First-principles data

When CaAgAuSiS$_{4}$ (C2, monoclinic) is calculated with DFT (PBEsol) (remark: doubtful: the cell and its end members may not have kept one structure), the energy of mixing from CaAu2SiS4 and CaAg2SiS4 in the I222 structure is 7.587 meV/atom.
We ran PET-OMAD-S (machine-learned potential) on Ca2Ag3AuSi2S8 (P2) (remark: doubtful: the cell and its end members may not have kept one structure) and found that its energy of mixing from CaAu2SiS4 and CaAg2SiS4 in the I222 structure is 2.846 meV/atom.